{"compound": "rhombohedral NbSc2SrO6", "space_group": "R32", "system": "external pressure of 4.5 GPa", "method": "BLYP", "volume [Å³/atom]": 13.0}